First-principles data

vitreous CaMgSi2O6, reaction Ca-O + H2 → Ca-H + H-O of one molecule with one Ca-O bond, at one 2.31 Å bond picked for a low transition state, with the attacked Ca bonded to 6 O, and the leaving O to 1 Si and 2 Ca at angles of 108° and 132° to the bond / r2SCAN+rVV10 (remark: a learned potential made the glass) / computed Eg(Γ) before the molecule arrives 4.42 eV / computed reactant-state energy gap of the cell at the Gamma point (molecule alongside) 4.50 eV
vitreous HfAl2O5, reaction Hf-O + NH3 → Hf-NH2 + H-O of one molecule with one Hf-O bond, at one 2 Å bond picked as typical, with the attacked Hf bonded to 7 O, and the leaving O to 1 Al and 2 Hf at angles of 103° and 121° to the bond / PBE0-D3(BJ) on r2SCAN+rVV10 geometries (remark: a learned potential made the glass; the attacked bond doesn't fully break) / computed E_LUMO − E_HOMO at Γ for the TS cell 6.14 eV / computed zone-center band gap of the reacted supercell 5.99 eV
organosilicate glass (SiCOH) with one methyl group to each Si (modelled as Si22C22O33H66), reaction Si-CH3 + CH3OH → Si-OCH3 + CH4 of one molecule with one Si-CH3 bond, at one 1.84 Å bond picked as typical, with the attacked Si bonded to 3 O and 1 C, and the leaving C to 3 H and 1 Si at angles of 110°, 111° and 113° to the bond / PBE0-D3(BJ) on r2SCAN+rVV10 geometries (remark: the glass is a bond-switching model) / computed Eg(Γ) before the molecule arrives 7.66 eV / computed reactant-state energy gap of the cell at the Gamma point (molecule alongside) 7.30 eV / computed E_LUMO − E_HOMO at Γ for the TS cell 6.76 eV / computed zone-center band gap of the reacted supercell 7.69 eV
amorphous Si4O5N2, reaction Si-N + HBr → Si-Br + H-N of one molecule with one Si-N bond, at one 1.73 Å bond picked as typical, with the attacked Si bonded to 3 O and 1 N, and the leaving N to 3 Si at angles of 111° and 117° to the bond / PBE0-D3(BJ) on r2SCAN+rVV10 geometries (remark: a learned potential made the glass; the attacked bond doesn't fully break) / computed zone-center band gap of the reacted supercell 6.29 eV
vitreous GeSe2, reaction Ge-Se + HBr → Ge-Br + H-Se of one molecule with one Ge-Se bond, at one 2.51 Å bond picked as typical, with the attacked Ge bonded to 3 Se and 1 Ge, and the leaving Se to 3 Ge at angles of 105° and 111° to the bond / PBE0-D3(BJ) on r2SCAN+rVV10 geometries (remark: a learned potential made the glass) / computed Eg(Γ) before the molecule arrives 2.25 eV / computed reactant-state energy gap of the cell at the Gamma point (molecule alongside) 2.25 eV / computed zone-center band gap of the reacted supercell 2.26 eV